crystal	space group	system	functional	result
orthorhombic Hf₄TiPt₃	Cmmm, orthorhombic	on the lattice of Ta4TiPt3	DFT (PBEsol)	density of states within about 0.2 eV of the Fermi energy 0.843 states/eV per atom
hexagonal SrCuSi	P6₃/mmc, hexagonal	-	r2SCAN+SOC	formation energy per atom -0.39 eV/atom